DFT results

Crystal  Symmetry  Theory  Remark  Energy relative to the ordered F222 structure [meV/atom]
ScGeSbTe4  P2  LDA  doubtful: it includes the strain energy of another functional's geometry  8.212